[ωB97M-V//ωB97X-D3(BJ)] dissociative (e,2e) reaction of gas-phase SnCl2(AsH3) leading to neutral SnCl(AsH3) and the Cl⁺ ion (remark: not checked against measurements): thermodynamic threshold (T = 0 K) = 16.98 eV